formula & space group & functional & result \\
\hline
Cs4CdZnSn2 & P42/m & G0W0 from r2SCAN & G0W0 onset of fast impact ionisation for electrons 2.4 eV; onset of fast hole impact ionization (II) in one-shot GW 2.3 eV; G_0W_0 lifetime τ$_e$ at E − E$_{CBM}$ = 15 eV 0.47 fs; calculated G0W0 band gap used for the impact ionization rates 1.27 eV \\
ordered Na$_{0.5}$Li$_{0.5}$MoOBrF$_4$ & P$\bar{1}$ & DD-r2SCANH with spin-orbit coupling & DD-r²SCANH E$_g$(min. direct) − E$_g$(fundamental) 0.00 eV \\
MgAl2Si6 & Pm & r²SCAN & volume 20.4 Å³/atom \\
AcB4 & P4/mbm & r2SCAN, from the Fermi surface & mean free-carrier plasma frequency ω$_{pl}$ 2.69 eV \\